DFT results

We ran r²SCAN on V₂FeB₂ (space group #127) and found that its formation energy is -0.69 eV atom⁻¹.
We ran r²SCAN on Ta2Ni3Ga (space group P63/mmc) and found that its maximum on-site magnetic moment is 0.46 μB, its saturation magnetic polarisation Js is 0.37 T, its magnitude of the spin polarisation of the Fermi-level density of states is 57 % and its energy of the lowest non-ferromagnetic order relative to the ferromagnetic state is 11 meV per magnetic atom.
When SrPt₂O₆ (space group #162) (no spin) is calculated with r²SCAN, the mass density is 7.52 g/cm3, the cohesive energy is 4.49 eV atom⁻¹ and the DOS(EF) is 0.988 per eV per atom.
When LaOsSi₂ (space group #11) is calculated with r²SCAN, the orientationally averaged coefficient of linear thermal expansion αL at 300 K from fully quasiharmonic r²SCAN calculations is 7.8 10⁻⁶/K and the proportion of the positive part of the thermal expansion coefficient α at 300 K cancelled by phonons with Grüneisen parameter γ < 0, from the r2SCAN functional is 0.00 %.
When half-Heusler LiMgSb is calculated with the RPA on formation and cohesion (on r²SCAN's orbitals), the RPA formation energy is -0.504 eV atom⁻¹ and the E_coh (RPA) is 2.35 eV atom⁻¹.
When CoH (space group Fm-3m) is calculated with OFR2, the mass density is 8.14 g/cm3 and the DOS(EF) is 0.53 per eV per atom.
We ran r²SCAN on YHf₂N₃(101̄3) surface (space group #164) and found that its work function is 2.46 eV.
When tetragonal dichromium boride(101) surface (no spin) is calculated with r²SCAN, the work function is 4.25 eV. Measurements on Cr2B (Fddd) find a work function of 2.46 eV (extrapolated to 0 K from linear high-temperature dependence).